DFT results

Formula, System, Functional, Remark, Result
Si27C18O45H54 model of organosilicate glass (SiCOH) with a methyl-to-silicon ratio of 2:3, "reaction Si-O + HF → Si-F + H-O of one molecule with one Si-O bond, for one 1.63 Å Si–O bond selected for low transition-state energy, attacked Si coordinated by 3 O and 1 C, leaving O by 2 Si, Si–O–Si angle 134°", r²SCAN on r²SCAN+rVV10 geometries, not checked against measurements; the glass is a bond-switching model, initial-state energy (molecule next to the bond) referenced to the free gas and the bare glass -0.32 eV
SF6 adsorbed on bare bixbyite Y2O3(111), "coverage 0.52 per nm², intact", rev-vdW-DF2//r²SCAN+rVV10, "not checked against measurements; at best metastable, as a reacted form is lower in r2SCAN+rVV10", binding energy to the surface (negative if bound) -0.35 eV
gaseous PtOBr2, name: dibromooxoplatinum, ωB97X-D3(BJ), a ground state's spin is unsure, harmonic normal-mode frequency no. 1 of 6 counted from the lowest 50 cm⁻¹; harmonic normal-mode frequency no. 2 of 6 counted from the lowest 71 cm⁻¹; harmonic normal-mode frequency no. 3 of 6 counted from the lowest 104 cm⁻¹; harmonic normal-mode frequency no. 4 of 6 counted from the lowest 250 cm⁻¹; harmonic normal-mode frequency no. 5 of 6 counted from the lowest 287 cm⁻¹; harmonic normal-mode frequency no. 6 of 6 counted from the lowest 918 cm⁻¹
single Ta adatom on free-standing monolayer h-BN with a six-atom ring vacancy, relaxed adsorption geometry, r²SCAN+rVV10, -, Bader partial charge of tantalum 1.31 e; atomic moment of tantalum by Hirshfeld analysis 2.12 μ_B; net magnetic moment (spin) 3 μ_B; minimum Ta–N distance 2.04 Å; minimum Ta–B distance 2.31 Å
isolated neutral S–Ag atom pair, "lowest potential curve found, separated-atom asymptote set to zero", scalar-relativistic ωB97M-V, not checked against measurements, energy relative to the separated atoms at R = 0.25 Å 8055.8 eV; energy relative to the separated atoms at R = 0.3 Å 5355.8 eV; energy relative to the separated atoms at R = 0.35 Å 3715.5 eV; energy relative to the separated atoms at R = 0.4 Å 2597.4 eV; energy relative to the separated atoms at R = 0.45 Å 1862.6 eV; energy relative to the separated atoms at R = 0.5 Å 1372.3 eV
a single H adatom on bare AlN(10-10), -, r²SCAN+rVV10, not checked against measurements, "adatom adsorption energy, E_ads = E(slab+atom) − E(slab) − E(atom) -2.562 eV"
self-localized holes in the peroxide configuration (q = +2) in an amorphous In-Zn-O network with 1 In to every 1 Zn, "on atoms within a few Å of an O site at the top of the valence band, originally bonded to Zn at 1.97 Å, Zn at 2.05 Å, In at 2.15 Å, In at 2.19 Å, Fermi level at the conduction band minimum, against the perfect film", HSE06 (relaxed in HSE06), "a learned potential made the glass; not checked against measurements, and a related check on crystals missed; one site in one model; includes a lasting rearrangement of the glass", energy required to form the defect in charge state +2 2.08 eV
adlayer of atomic Ru on Ru/Si-terminated CsCl-type RuSi(110), 0.97 nm² of surface per periodic cell, optB88-vdW//rev-vdW-DF2, not checked against measurements; lies above a mixture of thinner and denser layers in rev-vdW-DF2, "average formation energy per adsorbate with respect to solid Ru, 4.1 adsorbates/nm² 1.54 eV; average formation energy per adsorbate with respect to solid Ru, 6.2 adsorbates/nm² 1.32 eV"
gas-phase dissociative electron attachment e⁻ + Mg(tBu)Cl → Mg(tBu) + Cl⁻, -, PBE0-D3(BJ)//ωB97X-D3(BJ), not checked against measurements, thermochemical threshold E_th(0 K) 1.12 eV
wurtzite-structure Al0.75Sc0.25N with 6.25% cation-site occupancy by zirconium and 2.08% charge-compensating metal-site vacancies, "fully relaxed, one Al32Sc12Zr3N48 SQS, lowest unconstrained polarization switching pathway found for 48 f.u.", r²SCAN+rVV10, not checked against measurements, "energy barrier to polarisation reversal, ΔE_b 53.1 meV per formula unit"
C on O's site in a stack of monoclinic HfO2(010) between W(110) electrodes with 5.6 more O per nm², "1.5 Å from the electrode's outer plane at interface 1, at a site bonded to 2 Hf + 2 W, 9.4×10¹³ per cm²", LAK, one site in one model; only its sign was checked against measurements, "change in electron barrier height, ΔΦ_B,n (positive = higher EWF) 0.11 eV"
carbon-bridged OSG (SiCOH) with bridging CH2:O = 1:3 (model Si32C16O48H32), "reaction Si-C + HF → Si-F + H-C of one molecule with one Si-C bond, one bond chosen as representative, 1.85 Å long, coordination 2 O + 2 C at the attacked Si and 2 H + 2 Si at the leaving C, angles to the bond at that C 105°, 109°, 118°", r²SCAN+rVV10, "barely checked against measurements; the glass is a bond-switching model; probably about 0.2 eV too low, to judge by coupled cluster on molecules", E_TS (vs. free gas + empty glass) 1.50 eV; activation barrier ΔE‡ referenced to the molecule's most stable precursor state at the bond 2.06 eV
Si(001)-(2×1)-H surface with the in-plane lattice strained +1.5% from its unstrained value, "reaction Ge (second layer) + Si (top layer) → Ge (top layer) + Si (second layer) (direct exchange between the top two layers; the two bonded atoms swap places directly, with no adatom or vacancy to help), cell cross-section 2.44 nm² parallel to the surface", transition-state theory on HSE06-D3(BJ)//r²SCAN+rVV10, not checked against measurements; a bare dimer is flat rather than buckled in some state; on this stretched face a flat dimer may be lower, log10(k/s⁻¹) at 400 °C -13.5; log10(k/s⁻¹) at 600 °C -7.0; log10(k/s⁻¹) at 800 °C -3.0; log10(k/s⁻¹) at 1000 °C -0.2
α-cristobalite SiO2(101) with OSiMe3 and OH coverages of 2.4 and 2.4 nm⁻², "Cl atom (in BCl2; bonded to B; one of 2 alike) of reacted BCl3 (split into CH3BCl2 (with CH3 from the slab, with no bond to the surface) and Cl (on Si)), surface concentration Γ = 0.61 nm⁻²", HSE06 ΔSCF on r²SCAN+rVV10 geometries, not checked against measurements; one of several forms of this termination; other products may be lower, ΔBE(Cl 2p3/2) vs. Cl bonded to B in BCl3(g) -1.81 eV
polar orthorhombic (Pca21) ZrO2 with Ti on 6.25% of the cation sites, "(111) film at +3% biaxial strain, one quasi-random Zr30Ti2O64 cell", r²SCAN+rVV10, the polar phase is strongly distorted, crystal density 5.756 g/cm^3; effective polar vibrational mode frequency 248 cm⁻¹
interstitial N at the metastable form of the coincidence interface of Al3Sc(111) with N-terminated wurtzite AlN(000-1), "one solute atom per 1.16 nm², with AlN strained 3.2% and 3.2% to fit a 4:13 surface-cell match at 13.9° rotation", DFT-r2SCAN, "this method missed its lab check; an idealized interface, with no sites tried inside the AlN; the clean interface may be only metastable; the fracture surfaces are metastable; the conductor would break within itself first; includes a transfer of charge that parted faces wouldn't have", "ΔW_sep per solute atom (Rice-Wang), solute on the AlN fracture surface, negative for embrittlement 2.36 eV; change in interfacial work of separation ΔW_sep per area, solute on the AlN side after fracture 0.33 J/m²"